DFT results

crystal; symmetry; case; functional; remark; result
2H-molybdenum diselenide; -; interstitial As; G₀W₀@r2SCAN + r2SCAN+rVV10 relaxation energies; "a lower state may be missing; a charge may not be stable; not converged with the cell's size; not checked against measurements"; (3+/2+) charge transition level above the VBM -0.10 eV
indium gallium zinc oxide; R3m, #160; Li at the In position; r2SCAN with HSE06 band edges + a polaron self-interaction correction; "the host's gap may be too narrow; the carriers probably lie mostly on the host's atoms"; "(1−/2−) charge transition level above the VBM 1.28 eV; (1−/2−) charge transition level below the CBM 1.74 eV"
α-quartz SiO2; P3221; interstitial C; DD-RSH-CAM; "a lower state may be missing; the host's gap may be too wide; this method missed its lab check"; "(2+/0) charge transition level above the VBM 4.87 eV; (2+/0) charge transition level below the CBM 6.06 eV; (0/1−) charge transition level above the VBM 7.79 eV; (0/1−) charge transition level below the CBM 3.13 eV; (1−/2−) charge transition level above the VBM 9.17 eV; (1−/2−) charge transition level below the CBM 1.76 eV"
Cl on S's site beside Cl on S's site in the same plane in free-standing monolayer 2H-WS2; -; -; rev-vdW-DF2; such values missed their lab check; "(0/1−) charge transition level above the VBM 1.90 eV; (0/1−) charge transition level below the CBM -0.04 eV; (0/-1) transition level referenced to vacuum -4.03 eV"